{"formula": "CdCl2-type NiCl2", "sg": "R-3m", "case": "-3% biaxial strain in the (0001) plane", "xc": "DFT-LDA", "magnetic moment [μ_B/atom]": 0.67}
{"formula": "cesium potassium manganese fluoride (CsKMnF6)", "sg": "No. 216", "case": "same cell size and shape as CsRbMnF6", "xc": "PBEsol+U", "magnetic moment [μ_B/atom]": 0.33}
{"formula": "vanadium oxide (VO)", "sg": "No. 166", "case": "uniaxial strain ∥ [0001]: +1%, transverse dimensions constant", "xc": "PBE+U", "magnetic moment [μ_B/atom]": 0.00}
{"formula": "Mg2NiRhO5", "sg": "Cc", "xc": "PBE+U", "magnetic moment [μ_B/atom]": 0.33}
{"formula": "antiperovskite MgCCo3", "xc": "DFT (PBEsol)", "magnetic moment [μ_B/atom]": 0.20}
{"formula": "beta-Fe2PO5", "sg": "I41/amd", "case": "+1% uniaxial strain along [110]", "xc": "DFT (PBEsol)", "magnetic moment [μ_B/atom]": 0.00}
{"formula": "BaCoOSe", "sg": "Cmcm", "case": "+2.4% biaxial strain in the (001) plane", "xc": "DFT (PBEsol)", "magnetic moment [μ_B/atom]": 0.73}
{"formula": "molybdenum oxide (MoO2)", "sg": "No. 225", "xc": "HSE06 hybrid DFT", "magnetic moment [μ_B/atom]": 0.67}